First-principles data

When Ta2O5 (Pbam) is calculated with PBE, the E − E(Pmmn) is 56.81 meV/atom. When ordered Mg0.5Zn0.5O (R-3m) is calculated with rigid-ion Morse (force field), the E − E(Pmmn) is -0.71 meV/atom.